Q: What does rev-vdW-DF2 give for an ordered monolayer of the phosphonic acid C4H11O3P (R-PO(OH)2 → RPO3* + H2, R = butyl) on bare (110)-oriented RuAl surface (3.99 molecules per square nanometre, with 1 in the computational cell) (remark: not checked against measurements; r2SCAN+rVV10's magnetism here may be an artefact)?
A: The average reaction energy per adsorbate (uncoated surface and gas as reference, negative = favourable) is -2.09 eV, the ΔE_rxn per unit area (vs uncoated surface + gas, negative if exothermic) is -8.3 eV/nm² and the bare-substrate work function is 4.96 eV.

Task: estimate the BEEF-vdW on rev-vdW-DF2 geometries result for an ordered monolayer of the carboxylic acid C12H24O3 (R-COOH → RCOO* + ½ H2, R = 11-hydroxyundecyl) on clean Rh(111) (4.6 molecules per square nanometre, with 2 in the computational cell) (remark: not checked against measurements).
Answer: average reaction energy per adsorbate (uncoated surface and gas as reference, negative = favourable) -1.26 eV and bare-substrate work function 5.36 eV

Task: estimate the optB88-vdW on rev-vdW-DF2 geometries result for an ordered monolayer of the carboxylic acid C13H26O2 (R-COOH → RCOO* + H*, R = dodecyl, H* on a surface anion) on bare tetragonal SrTiO3(001), TiO2-ended (4.95 molecules per nm², 3 per cell) (remark: not checked against measurements).
Answer: average reaction energy per adsorbate (uncoated surface and gas as reference, negative = favourable) -3.20 eV

Q: What does rev-vdW-DF2 give for an ordered monolayer of C6H6O (R-OH → RO* + H*, R = phenyl, H* on a surface anion) on bare monoclinic ZrO2(-111) (4.51 molecules per nm², 2 per cell) (remark: not checked against measurements)?
A: The average reaction energy per adsorbate (uncoated surface and gas as reference, negative = favourable) is -1.51 eV and the ΔE_rxn per unit area (vs uncoated surface + gas, negative if exothermic) is -6.8 eV/nm².